Computed values

Mg2HgZnS4 (space group P3m1), neutral F interstitial, 32-atom cell, from the pure elements by HSE06 (remark: doubtful: it includes the strain energy of another functional's geometry) → formation energy -1.58 eV
orthorhombic ScZr2Co (space group #62), (100) face, 9.2-Å-thick slab by HSE06 → calculated band gap 0.00 eV
tetragonal B2CS (space group #122), (110) face, 8.8-Å-thick slab by LDA → ionization potential 5.27 eV
Ti3VGe4Si4 (space group C2), neutral Si-on-Ge antisite (next to 3 Ge, 2 Si, 2 Ti and 3 V), 36-atom cell by r2SCAN → mean outward shift of the defect site's first shell of neighbours -0.028 Å, largest shift of a host atom 0.044 Å
monoclinic NiNb2S6 (space group #12), neutral V_S defect (next to 2 Nb and 1 Ni), supercell of 27 atoms by r2SCAN+rVV10 → mean outward shift of the defect site's first shell of neighbours 0.048 Å, largest shift of a host atom 0.283 Å
Ruddlesden-Popper Ba2ZrO4 (space group I4/mmm), (100) surface, 4.2 Å film by HSE06 → calculated band gap 3.83 eV
La5Sn3O (space group P63/mcm) by r2SCAN → density of states within about 0.4 eV of the Fermi level 0.554 states/eV per atom
monoclinic Sc6Co3As2P (space group #5) by r2SCAN+rVV10 → volume 16.9 Å³/atom